First-principles data

When Rb₂Ce₂PuS₆ (C2/m) is calculated with r2SCAN+rVV10, the states at the Fermi level per eV per atom of its element (Ce 5d) is 0.009, the states at the Fermi level per eV per atom of its element (Ce 4f) is 5.12, the states at the Fermi level per eV per atom of its element (Pu 6d) is 0.011, the states at the Fermi level per eV per atom of its element (Pu 5f) is 2.64 and the states at the Fermi level per eV per atom of its element (S 3p) is 0.011.
We ran r2SCAN meta-GGA on MnCoZn (P3m1) and found that its states at the Fermi level per eV per atom of its element (Mn 3d) is 0.83, its states at the Fermi level per eV per atom of its element (Co 3d) is 0.64 and its states at the Fermi level per eV per atom of its element (Zn 3d) is 0.015.
We ran r2SCAN meta-GGA on YCo₃P₂ (C2/m) and found that its states at the Fermi level per eV per atom of its element (Y 4d) is 0.22, its states at the Fermi level per eV per atom of its element (Co 3d) is 0.54 and its states at the Fermi level per eV per atom of its element (P 3p) is 0.12.
When Sc₂Cu₄Ga₃ (Cmce) is calculated with r2SCAN meta-GGA, the states at the Fermi level per eV per atom of its element (Sc 3d) is 1.04, the states at the Fermi level per eV per atom of its element (Cu 3d) is 0.12, the states at the Fermi level per eV per atom of its element (Ga 4s) is 0.043 and the states at the Fermi level per eV per atom of its element (Ga 4p) is 0.39.
When Y₃Cu₄Ge₂ (P6̄2m) is calculated with r2SCAN meta-GGA, the states at the Fermi level per eV per atom of its element (Y 4d) is 0.69, the states at the Fermi level per eV per atom of its element (Cu 3d) is 0.13, the states at the Fermi level per eV per atom of its element (Ge 4s) is 0.011 and the states at the Fermi level per eV per atom of its element (Ge 4p) is 0.29.
We ran r2SCAN meta-GGA on TiNbSi (Pnma) and found that its states at the Fermi level per eV per atom of its element (Ti 3d) is 0.91, its states at the Fermi level per eV per atom of its element (Nb 4d) is 0.67 and its states at the Fermi level per eV per atom of its element (Si 3p) is 0.17.
When Mg₁₄MnSn (Amm2) is calculated with r2SCAN meta-GGA, the states at the Fermi level per eV per atom of its element (Mn 3d) is 0.59, the states at the Fermi level per eV per atom of its element (Sn 5s) is 0.044 and the states at the Fermi level per eV per atom of its element (Sn 5p) is 0.39.
When Sc₃RhPd₂Ga₃ (P6̄2m) is calculated with r2SCAN meta-GGA, the states at the Fermi level per eV per atom of its element (Sc 3d) is 0.77, the states at the Fermi level per eV per atom of its element (Rh 4d) is 0.61, the states at the Fermi level per eV per atom of its element (Pd 4d) is 0.15, the states at the Fermi level per eV per atom of its element (Ga 4s) is 0.026 and the states at the Fermi level per eV per atom of its element (Ga 4p) is 0.72.
We ran r2SCAN meta-GGA on BaPdH₄ (Cmcm) and found that its states at the Fermi level per eV per atom of its element (Ba 5d) is 0.42, its states at the Fermi level per eV per atom of its element (Pd 4d) is 0.51 and its states at the Fermi level per eV per atom of its element (H 1s) is 0.12.
We ran r2SCAN meta-GGA on ScMnRh₂ (P4/mmm) and found that its states at the Fermi level per eV per atom of its element (Sc 3d) is 0.28, its states at the Fermi level per eV per atom of its element (Mn 3d) is 0.25 and its states at the Fermi level per eV per atom of its element (Rh 4d) is 0.20.
We ran r2SCAN meta-GGA on ScIr₂Si (Cmcm) and found that its states at the Fermi level per eV per atom of its element (Sc 3d) is 0.55, its states at the Fermi level per eV per atom of its element (Ir 5d) is 0.75 and its states at the Fermi level per eV per atom of its element (Si 3p) is 0.22.
We ran r2SCAN meta-GGA on La₆Pd₂In (Immm) and found that its states at the Fermi level per eV per atom of its element (La 5d) is 0.90, its states at the Fermi level per eV per atom of its element (La 4f) is 0.097, its states at the Fermi level per eV per atom of its element (Pd 4d) is 0.11, its states at the Fermi level per eV per atom of its element (In 5s) is 0.050 and its states at the Fermi level per eV per atom of its element (In 5p) is 0.31.